B3LYP-D4/C-PCM with 12 explicit outer waters run on aqueous [TeF₅(OH)]²⁻ ion, singlet with an octahedral ligand arrangement finished: average tellurium–fluorine bond length = 2.215 Å, mean bond length ⟨Te–OH⟩ = 1.946 Å, count of donated hydrogen bonds to outer-sphere water = 1, number of hydrogen bonds accepted from outer-sphere water molecules = 8